DFT results

Calculations on the reaction Rh(acac)(CO)2* → Rh(acac)(CO)* + CO* on Rh(111) precovered with 6.4 CH3 per nm² (1.57 nm² cell, acac: acetylacetonate) with harmonic transition-state theory on RPBE//rev-vdW-DF2 (remark: may be too fast, as any rise to the separated fragments isn't counted) yield a log10 k_fwd (s⁻¹) at 200 °C of 10.8, a log10 k_fwd (s⁻¹) at 300 °C of 11.1, a log10 k_fwd (s⁻¹) at 400 °C of 11.4 and a log10(reaction probability per collision from the gas) at 300 °C, site blocking by the layer ignored of -6.1.
Calculations on the surface reaction SiN(CH3)2_ads → N(CH3)2_ads + Si_ads on single-crystal Mo(110) with harmonic transition-state theory on optB88-vdW//rev-vdW-DF2 (remark: the same calculation in rev-vdW-DF2 missed its lab check on barriers) yield a log10 k_fwd (s⁻¹) at 200 °C of 6.8, a log10 k_fwd (s⁻¹) at 300 °C of 7.7, a log10 k_fwd (s⁻¹) at 400 °C of 8.4 and a lg(k_rev/s⁻¹) at 300 °C, site-normalised, unit coverages of 5.6.
With harmonic transition-state theory on RPBE//rev-vdW-DF2, we obtain for the reaction Ru(cymene)* → Ru(cyclo[C(C(CH3)2)CHCHC(CH3)CHCH])* + H* on Ru(10-11) (cymene: p-cymene) a log10 k_fwd (s⁻¹) at 200 °C of 2.7, a log10 k_fwd (s⁻¹) at 300 °C of 4.4, a log10 k_fwd (s⁻¹) at 400 °C of 5.7 and a lg(k_rev/s⁻¹) at 300 °C, site-normalised, unit coverages of 5.2.
With harmonic transition-state theory on rev-vdW-DF2, we obtain for the elementary step CH3CHCH3* → CH3CCH3* + H* at the Ni/Si-terminated (111) surface of NiSi (remark: this method missed its lab check on barriers; the barrier may be too low, as DFT didn't follow the whole path) a log10 k_fwd (s⁻¹) at 200 °C of -1.0, a log10 k_fwd (s⁻¹) at 300 °C of 1.4, a log10 k_fwd (s⁻¹) at 400 °C of 3.2 and a lg(k_rev/s⁻¹) at 300 °C, site-normalised, unit coverages of 4.5.
Calculations on the reaction TiHCpCl2* → TiCpCl2* + H* on Al-terminated Al3Ti(110) with harmonic transition-state theory on rev-vdW-DF2 (remark: this method missed its lab check on barriers) yield a log10 k_fwd (s⁻¹) at 200 °C of 7.9, a log10 k_fwd (s⁻¹) at 300 °C of 8.8, a log10 k_fwd (s⁻¹) at 400 °C of 9.5 and a lg(k_rev/s⁻¹) at 300 °C, site-normalised, unit coverages of 9.9.
Calculations on the reaction CHCHCHCHC* + O* → CCHCHCHC* + OH* on the Ir(211) surface with harmonic transition-state theory on rev-vdW-DF2 (remark: this method missed its lab check on barriers; the barrier may be far too high, as the path may not begin at the reactant's lowest pose) yield a log10(k_f/s⁻¹) at 200 °C, per site at unit coverages of -0.2, a log10(k_f/s⁻¹) at 300 °C, per site at unit coverages of 2.2, a log10(k_f/s⁻¹) at 400 °C, per site at unit coverages of 3.9 and a lg(k_rev/s⁻¹) at 300 °C, site-normalised, unit coverages of 1.8.
With harmonic transition-state theory on RPBE//rev-vdW-DF2, we obtain for the reaction SiClF2* → SiClF* + F* on Si/Ti-terminated C54-TiSi2(131) (axes a < b < c) a log10 k_fwd (s⁻¹) at 200 °C of 8.4, a log10 k_fwd (s⁻¹) at 300 °C of 9.1, a log10 k_fwd (s⁻¹) at 400 °C of 9.6 and a lg(k_rev/s⁻¹) at 300 °C, site-normalised, unit coverages of 4.4.
With harmonic transition-state theory on rev-vdW-DF2, we obtain for surface decomposition of MoOI4* to MoI4* + O* on the Si termination of tetragonal-phase MoSi2(112) (remark: this method missed its lab check on barriers; the surface itself rearranges; an earlier saddle may be higher) a log10 k_fwd (s⁻¹) at 200 °C of 9.3, a log10 k_fwd (s⁻¹) at 300 °C of 9.8 and a log10 k_fwd (s⁻¹) at 400 °C of 10.1.